## amorphous SiO₂ film surface with an areal OH density of 4.1/nm², (1-ethyl-1,4-cyclohexadiene)(ethylbenzene)ruthenium adsorbed on a full inhibitor layer of bis(dimethylamino)dimethylsilane (bound by SiMe2(NMe2)2 + H* → SiC4H12N* + C2H7N; 2.1 per nm²), less one molecule per cell,, surface cell area 1.45 nm²
transition-state theory on HSE06-D3(BJ)//r2SCAN+rVV10 results
remark: not checked against measurements; one patch of a glass that a learned potential made; the reference layer relaxed to a lower form; the slab has a lower form; with estimated vibrations
Arrhenius activation energy Ea,des for desorption of the intact molecule, T = 250 °C: 1.02 eV
log10 of the first-order rate constant for molecular desorption in s⁻¹ at 150 °C: 6.9
log10 of the first-order rate constant for molecular desorption in s⁻¹ at 250 °C: 9.2
log10 of the first-order rate constant for molecular desorption in s⁻¹ at 350 °C: 10.8